Calculated properties

beta-MnO2 [P42/mnm] by PBE => magnetic moment per atom 0.00 μB per atom
orthorhombic Mg2NbNi3As3 [Imm2] by r2SCAN => magnetic moment per atom 0.00 μB per atom
hexagonal FeCo3 [P6_3/mmc] by r2SCAN => magnetic moment per atom 2.04 μB per atom
rhombohedral K2Pt3S4 [R-3m] by HSE06 => magnetic moment per atom 0.00 μB per atom